First-principles data

Q: What does r2SCAN give for In4As2NP (Cm, No. 8) (+3% uniaxial strain parallel to [001])?
A: The longest As bond length in the first coordination shell is 2.739 Å and the strain averaged over the two transverse directions is -0.865 %.

Q: What does HSE06 give for SrCaZnAs2 (Cmc21) (+1.6% biaxial strain in the (100) plane)?
A: The longest As bond length in the first coordination shell is 3.222 Å and the strain along the (100) plane normal is -0.806 %.

Task: estimate the r2SCAN result for niobium arsenide (NbAs2) (C2/m, No. 12) (under biaxial strain of +3% in the (100) plane).
Answer: longest As bond length in the first coordination shell 3.038 Å and strain along the (100) plane normal -1.554 %

Task: estimate the r2SCAN result for Al4PAs3 (Amm2, No. 38) (2 GPa).
Answer: longest As bond length in the first coordination shell 2.441 Å and volumetric strain -2.352 %

Task: estimate the r2SCAN result for InAl2GaAsBi3 (Pm, No. 6) (3 GPa).
Answer: longest As bond length in the first coordination shell 2.633 Å and volumetric strain -5.496 %

Task: estimate the r2SCAN result for Cu3AsTe2Se2 (C2, No. 5) (+2% uniaxial strain parallel to [001]).
Answer: longest As bond length in the first coordination shell 2.672 Å and strain averaged over the two transverse directions -0.759 %

Task: estimate the r2SCAN result for InGa3Sb3As (Pmm2, No. 25).
Answer: longest As bond length in the first coordination shell 2.550 Å

Q: What does r2SCAN give for In5As3SO2 (Pmm2, No. 25) (+1.6% uniaxial strain parallel to [100])?
A: The longest As bond length in the first coordination shell is 2.659 Å and the strain averaged over the two transverse directions is -0.516 %.